At the transition-state theory on r2SCAN+rVV10 (no better than guessing on published processes) level, the initial uptake of HfI4 after the inhibitor trimethoxy(propyl)silane (100 Pa; a full layer wherever it stays) on bare Cu(111) versus amorphous HfO2 with 6.7 OH per nm² (precursor at 10 Pa) (remark: this method missed its lab check on sticking probabilities; first steps on ideal surfaces, not a film's selectivity; one patch of a glass that a learned potential made; this approach missed its lab check on selectivity) shows a log10[uptake rate on Cu(111) / uptake rate on HfO2] at 150 °C of 7.7.